Computed values

Compound & Symmetry & Functional & Result \\
\hline
LaIr3B2 & P6/mmm & DFT (r2SCAN) & C11 452 GPa; C12 119 GPa; C13 207 GPa; C33 276 GPa; C44 127 GPa \\
EuIr2B2 & Fddd & DFT (r2SCAN) & C11 226 GPa; C12 147 GPa; C13 178 GPa; C22 324 GPa; C23 114 GPa; C33 258 GPa \\